DFT results

At the Boltzmann equation in PET-MAD, on a structure that the potential relaxed and DFT didn't, with Mg's mass set to 55.9 level, monoclinic Mg2P2O7 [#14] (temperature: 300, mass of: Mg, mass: 55.9) shows a κC/(κP + κC) at T = 300 K (MLIP-based phonon BTE, mass substitution on one element) of 22.82 %, a four-phonon scattering fraction for heat-carrying phonons at 300 K (BTE, MLIP, one element's mass changed) of 12.4 %, a κ-weighted median phonon MFP at 300 K with mass substitution on one element (Boltzmann transport, ML force field) of 5.7 nm, an a-axis lattice thermal conductivity at 300 K (BTE, machine-learned potential, atomic mass of one element modified) of 2.34 W/mK, a BTE-calculated LTC along the b axis at 300 K using a machine-learned force field with one element assigned a different mass of 1.73 W/mK and a κ_lat,c (300 K, BTE, ML potential, mass substitution on one element) of 2.38 W/mK.
According to r²SCAN, tetragonal Sr2Zn3As2O2 [#139] has a volume of 17.6 Å³ per atom.